Sc2Pt3Cu4 (C2/m, monoclinic) was studied in r²SCAN, where its Cu–Cu nearest-neighbor distance equals 2.66 Å, its shortest Pt–Cu distance equals 2.68 Å and its shortest Sc–Pt distance equals 2.68 Å. KPu2Br5 (Immm) was studied in r2SCAN+rVV10, where its shortest Pu–Br distance equals 2.91 Å and its shortest K–Br distance equals 3.45 Å.